Computed values

[harmonic transition-state theory on RPBE//rev-vdW-DF2] dissociation of adsorbed BH3 into adsorbed BH2 and H on Cl-precovered Ru(0001) (5.9 Cl atoms per nm²), lateral cell area: 1.02 nm²: base-10 logarithm of the forward reaction rate constant in s⁻¹ at 200 °C = 11.7, base-10 logarithm of the forward reaction rate constant in s⁻¹ at 300 °C = 12.0, base-10 logarithm of the forward reaction rate constant in s⁻¹ at 400 °C = 12.3, log10 k_b (s⁻¹ per site, unit coverages) at 300 °C = 9.4